We ran SOGGA on a Sn dopant on an In site (Sn$_\text{In}$) in Zr$_{5}$InPb$_{3}$ [P6$_{3}$/mcm, hexagonal] (1 in 4) and found that its DOS within ~0.4 eV of E$_{F}$ is 0.646 states/eV per atom.